{"compound": "H diffusion along the coincidence interface of Rh(111) with bcc Ta(110)", "system": "coincidence lattice with 6:5 surface cells, θ = 19.5°, ε(Ta) = -0.4%, -2.4%", "method": "RPBE", "remark": "the same calculation in r2SCAN missed its lab check; an idealized interface; the defect probably lies lower away from the interface", "interstitial H energy relative to the most stable H site there [eV]": 0.00}